Simulation summary

compound & system & method & Q$_{Bader}$(O), mean [e] \\
\hline
Nd-doped polar orthorhombic HfO$_2$ (Pca2₁) with Nd on 6.25% of cation sites and charge-compensating vacancies on 1.56% of O sites & (111) film, ε$_{xx}$ = ε$_{yy}$ = -2%, single SQS cell (Hf$_{30}$Nd$_2$O$_{63}$) & r2SCAN+rVV10 & -1.36 \\